DFT results

* amorphous HfO2 surface bearing 6.7 OH groups per nm², reaction O-[C5H10F3Si]* + Hf(NMe2)4 → O-Hf(NMe2)3* + [C5H10F3Si]NMe2 (Hf(NMe2)4 = tetrakis(dimethylamido)hafnium) at a full inhibitor layer of (dimethylamino)dimethyl(3,3,3-trifluoropropyl)silane (bound by SiMe2(C2H4CF3)(NMe2) + H* → SiC5H10F3* + C2H7N; 1.7 per nm²), 1.19 nm² periodic slab model: rev-vdW-DF2//r²SCAN+rVV10 (remark: not checked against measurements; one patch of a glass that a learned potential made; other bonds change too) reaction energy (from the separated reactants to the adsorbed products) -0.54 eV, reaction energy (from the separated reactants to the separated products) -0.30 eV
* bare W(110), reaction [C6H6N]* + MoCp2H2 → H* + [C6H6N]MoH(C5H5)2* (MoCp2H2 = bis(cyclopentadienyl)dihydridomolybdenum) at a full inhibitor layer of aniline (bound by aniline → C6H6N* + ½ H2; 2.7 per nm²), 1.48 nm² cell: rev-vdW-DF2//r²SCAN+rVV10 (remark: not checked against measurements) reaction energy (from the separated reactants to the adsorbed products) -0.22 eV
* bare Co(0001), reaction MoCl5 → MoCl4* + Cl* at a full inhibitor layer of butanal (bound by butanal → C4H7O* + ½ H2; 6.1 per nm²), less one molecule per cell,, 1.47 nm² cell: r²SCAN+rVV10 (remark: not checked against measurements; its electronic state is in doubt; the inhibitors move aside, over an unknown barrier; the reference layer relaxed to a lower form) reaction energy (from the separated reactants to the adsorbed products) -0.81 eV
* clean Mo(110) surface, reaction Ru(cymene)(chd) → Ru(chd)* + cymene* (Ru(cymene)(chd) = (1,3-cyclohexadiene)(p-cymene)ruthenium), 1.12 nm² periodic slab model: RPBE//r²SCAN+rVV10 (remark: not checked against measurements) reaction energy (from the separated reactants to the adsorbed products, with the surface annealed) -0.67 eV
* Ru(0001) surface covered by disordered RuO2 with 3.8 OH/nm² (Ru native-oxide model), reaction O-H* + HfCpCl3 → O-HfCl3* + CpH (HfCpCl3 = trichloro(cyclopentadienyl)hafnium), 1.57 nm² periodic slab model: RPBE//r²SCAN+rVV10 (remark: not checked against measurements; its electronic state is in doubt; one patch of a glass that a learned potential made) reaction energy (from the separated reactants to the adsorbed products) 0.86 eV, reaction energy (from the separated reactants to the separated products) 0.54 eV, desorption energy of the gaseous product -0.32 eV
* clean Cu(111) surface, reaction AlHMe2 → AlMe2* + H* (AlHMe2 = hydridodimethylaluminium) at a full inhibitor layer of aniline (bound by aniline → C6H6N* + ½ H2; 5.4 per nm²), 1.48 nm² periodic slab model: rev-vdW-DF2//r²SCAN+rVV10 (remark: not checked against measurements; includes a rearrangement of the surface; other bonds change too; the inhibitors move aside, over an unknown barrier) reaction energy (from the separated reactants to the adsorbed products) -0.15 eV
* α-cristobalite SiO2(101) with 4.9 single silanols per nm², reaction O-H* + Hf(MeCp)2Me(OMe) → O-Hf(MeCp)2Me* + MeOH (Hf(MeCp)2Me(OMe) = methoxo(methyl)bis(methylcyclopentadienyl)hafnium), 1.63 nm² cell: HSE06-D3(BJ)//r²SCAN+rVV10 (remark: not checked against measurements) reaction energy (from the separated reactants to the adsorbed products) -1.68 eV, reaction energy (from the separated reactants to the separated products) -0.99 eV, desorption energy of the gaseous product 0.69 eV
* bare Pt(111), reaction Hf(NMe2)4 → C8H23HfN4* + H* (by C-H scission; Hf(NMe2)4 = tetrakis(dimethylamido)hafnium) at a full inhibitor layer of butylphosphonic acid (bound by BuPO3H2 → PC4H10O3* + ½ H2; 4.8 per nm²), less one molecule per cell,, 1.67 nm² cell: optB88-vdW//r²SCAN+rVV10 (remark: not checked against measurements; other bonds change too; the reference layer relaxed to a lower form) reaction energy (from the separated reactants to the adsorbed products) -2.98 eV
* a-MoO3 with 4.1 OH/nm² (Mo native oxide model), reaction [C2H3O2]* + MoO2Cl2 → Cl* + [C2H3O2]MoO2Cl* at a full inhibitor layer of acetic acid (bound by AcOH + OH* → C2H3O2* + H2O; 4.1 per nm²), less one molecule per cell,, 1.46 nm² periodic slab model: r²SCAN+rVV10 (remark: not checked against measurements; a structure isn't fully relaxed; one patch of a glass that a learned potential made; the reference layer relaxed to a lower form) reaction energy (from the separated reactants to the adsorbed products) -0.70 eV
* clean Ru(0001) surface, reaction C3H8ClSi* + H2O → SiMe3Cl + OH* at a full inhibitor layer of chlorotrimethylsilane (bound by SiMe3Cl → SiC3H8Cl* + ½ H2; 2.5 per nm²), 1.57 nm² periodic slab model: rev-vdW-DF2//r²SCAN+rVV10 (remark: r2SCAN+rVV10 missed its lab check on layers' densities and losses; other bonds change too; some of the layer's molecules broke further as it was packed) reaction energy (from the separated reactants to the adsorbed products) -0.99 eV, reaction energy (from the separated reactants to the separated products) -0.33 eV, desorption energy of the gaseous product 0.66 eV
* amorphous Ta2O5 surface bearing 4.7 OH groups per nm², reaction O-[C5H13O2Si]* + MoCl5 → O-MoCl4* + [C5H13O2Si]Cl at a full inhibitor layer of trimethoxy(propyl)silane (bound by Si(nPr)(OMe)3 + H* → SiC5H13O2* + CH4O; 1.6 per nm²), less one molecule per cell,, 1.27 nm² periodic slab model: HSE06-D3(BJ)//r²SCAN+rVV10 (remark: not checked against measurements; one patch of a glass that a learned potential made; other bonds change too; the slab has a lower form) reaction energy (from the separated reactants to the adsorbed products) -1.17 eV, reaction energy (from the separated reactants to the separated products) -0.12 eV
* Si0.5Ge0.5(100)-(2×1) with the dangling bond of each dimer atom saturated by one H, reaction MoF6 → MoF5* + F* (opening one of the surface's Si-Ge bonds), 1.22 nm² periodic slab model: r²SCAN+rVV10 (remark: not checked against measurements; one random arrangement of the alloy) reaction energy (from the separated reactants to the adsorbed products) -0.55 eV
* non-crystalline Si3N4 with 4.3 surface NH2 and 4.3 surface NH per square nanometer, reaction N-H* + Hf(NMe2)4 → N-Hf(NMe2)3* + HNMe2 (Hf(NMe2)4 = tetrakis(dimethylamido)hafnium) at a full inhibitor layer of 1,2-ethanedithiol (bound by ethanedithiol + NH2* → C2H5S2* + NH3; 3.4 per nm²), 1.16 nm² periodic slab model: optB88-vdW//r²SCAN+rVV10 (remark: not checked against measurements; its edge-sharing tetrahedra may be unusually reactive; one patch of a glass that a learned potential made; the reference layer relaxed to a lower form; the slab has a lower form) reaction energy (from the separated reactants to the adsorbed products) 0.83 eV
* Si(100)-(2×1) with one Si–OH and one Si–H per dimer and all Si–OH sites along the same edge of the row, reaction Si-H* + MoCl5 → Si-MoCl4* + HCl, 1.18 nm² periodic slab model: HSE06-D3(BJ)//r²SCAN+rVV10 (remark: not checked against measurements; its electronic state is in doubt) reaction energy (from the separated reactants to the separated products) -0.69 eV
* TiN(111), with a full layer of O in the places of the next N, and H on one O in three, reaction Mo(PhEt)2 → MoC8H10(H)* + C8H10* (addition of the surface's O-H to its PhEt ligand and its Mo, with what it took from the surface in brackets, in which further bonds part too; Mo(PhEt)2 = bis(ethylbenzene)molybdenum), 1.62 nm² cell: optB88-vdW//r²SCAN+rVV10 (remark: not checked against measurements) reaction energy (from the separated reactants to the adsorbed products, with the surface annealed) -1.73 eV
* pristine cubic TaN(100), distorted, reaction HfCp(NMe2)3 → Hf(C5H5)(NMe2)2* + NMe2* (HfCp(NMe2)3 = (cyclopentadienyl)tris(dimethylamido)hafnium), 1.54 nm² periodic slab model: rev-vdW-DF2//r²SCAN+rVV10 (remark: not checked against measurements; a structure isn't fully relaxed; its electronic state is in doubt; the ideal slab's distortion is peculiar to this cell) reaction energy (from the separated reactants to the adsorbed products) -3.33 eV
* (0001) surface of wurtzite CoO bearing 5.7 bridging OH groups per square nanometre, representing cobalt native oxide, reaction C4H9O3P* + H* → C4H10 + O3P* at a full inhibitor layer of butylphosphonic acid (bound by BuPO3H2 → PC4H10O3* + H*; 2.8 per nm²), 1.40 nm² periodic slab model: HSE06-D3(BJ)//r²SCAN+rVV10 (remark: r2SCAN+rVV10 missed its lab check on layers' densities and losses; a product that is written as adsorbed lies loose; its electronic state is in doubt; other bonds change too) reaction energy (to the adsorbed products) 3.61 eV, reaction energy (to the separated products) 4.14 eV, desorption energy of the gaseous product 0.53 eV
* hydroxylated monoclinic ZrO2(-111), with 4.5 bridging OH per nm², carrying the product of O-H* + Mo(NMe2)4 → O-Mo(NMe2)3* + HNMe2, reaction Mo(NMe2)3* + H2 → MoH(NMe2)2* + HNMe2 (with further changes of bonds), 1.33 nm² periodic slab model: rev-vdW-DF2//r²SCAN+rVV10 (remark: not checked against measurements; other bonds change too; the precursor's own reaction is doubtful) reaction energy (from the separated reactants to the separated products) 0.73 eV
* Ge(100)-(2×1), with one H on each dimer atom, reaction Si2H6 → SiH2(SiH3)* + H*, 1.28 nm² cell: rev-vdW-DF2//r²SCAN+rVV10 (remark: not checked against measurements) reaction energy (from the separated reactants to the adsorbed products) -0.25 eV
* amorphous WO3 surface bearing 4.1 OH groups per square nanometer, a model of the native oxide on W metal, reaction Mo(PhEt)2 → Mo(PhEt)* + PhEt (Mo(PhEt)2 = bis(ethylbenzene)molybdenum), 1.46 nm² periodic slab model: r²SCAN+rVV10 (remark: not checked against measurements; one patch of a glass that a learned potential made) reaction energy (from the separated reactants to the separated products) -0.77 eV
* O-Co(C5H5)*-modified a-Al2O3 (7.2 OH per square nanometre), the chemisorbed product of O-H* + CoCp2 → O-Co(C5H5)* + CpH, reaction Co(C5H5)* + H2 → CoH* + CpH, 1.11 nm² periodic slab model: HSE06-D3(BJ)//r²SCAN+rVV10 (remark: not checked against measurements; its electronic state is in doubt; one patch of a glass that a learned potential made; the precursor's own reaction is doubtful; the reference surface isn't in its lowest form; the reference surface relaxed to a lower form; the slab has a lower form; the surface rearranged as it relaxed) reaction energy (from the separated reactants to the adsorbed products) 1.05 eV, reaction energy (from the separated reactants to the separated products) 0.95 eV, desorption energy of the gaseous product -0.10 eV
* OH-terminated hexagonal La2O3(0001) at a coverage of 10.0 OH nm⁻², reaction [C6H6N]* + HfCl4 → Cl* + [C6H6N]HfCl3 at a full inhibitor layer of aniline (bound by aniline + OH* → C6H6N* + H2O; 3.3 per nm²), less one molecule per cell,, 1.20 nm² periodic slab model: ωB97M-V//r²SCAN+rVV10 (remark: not checked against measurements; in the adsorbed product the ligand only bridges to the surface; the slab has a lower form; the surface has many forms, and lower ones may exist) reaction energy (from the separated reactants to the adsorbed products) -1.90 eV
* bare Rh(111), reaction SiMe3(NMe2) → C5H14NSi* + H* (by C-H scission; SiMe3(NMe2) = (dimethylamino)trimethylsilane), 0.99 nm² cell: optB88-vdW//r²SCAN+rVV10 (remark: not checked against measurements; its electronic state is in doubt; r2SCAN+rVV10's magnetism here may be an artefact) reaction energy (from the separated reactants to the adsorbed products, with the surface annealed) -1.50 eV